Calculated properties

| crystal | symmetry | theory | result |
|---|---|---|---|
| tetragonal Ba₃In₂O₆(001)/cubic AlSb(110) | - | r2SCAN+rVV10 with HSE06 band edges | valence-band offset (film minus the substrate) -1.94 eV; conduction-band offset (film minus the substrate) -1.38 eV |
| strontium thioaluminate | Cccm | r2SCAN+rVV10 | magnetic moment per atom 0.00 Bohr magnetons per atom |